Simulation summary

amorphous In-Ga-Zn oxide (In:Ga:Zn = 1:4:1), O atom (bonded to 3 Ga at 1.83 to 2.26 Å), defect-free, quenched sample 8 by r2SCAN with semicore states (remark: such values missed their lab check; a learned potential made the glass) -> ¹⁷O quadrupole coupling C_Q (eQV_zz/h) 6.72 MHz